r²SCAN+U+rVV10 predicts that MnOHBr (No. 186) has a quadrupole coupling size (O) of 5.95 MHz, a highest NQR line (O) of 1.79 MHz, a field gradient Vzz (H) of 4.07 ×10²¹ V/m², a field gradient's asymmetry (H) of 0.00, a quadrupole coupling size (H) of 0.281 MHz and a highest NQR line (H) of 0.211 MHz.